crystal; symmetry; method; remark; result
tetragonal MnAgZnIn; No. 99; AM05; doubtful; "density of states within about 0.2 eV of the Fermi energy 0.512 states/eV per atom; electron spin polarization in an energy window around EF -24.82 %"
tetragonal MgHf₂Au₃; No. 123; N12; -; density of states within about 0.2 eV of the Fermi energy 0.773 states/eV per atom
monoclinic Ca₂HfZrP₄; No. 10; LAK; -; density of states within about 0.2 eV of the Fermi energy 0.075 states/eV per atom
NbAu; Pmma; r2SCAN+rVV10; -; "density of states within about 0.2 eV of the Fermi energy 0.663 states/eV per atom; average vF 4.864 10⁵ m/s; unscreened plasma energy averaged over polarisation directions 5.322 eV; mean ρ0 × λ over crystal directions 9.742 10⁻¹⁶ Ω m²"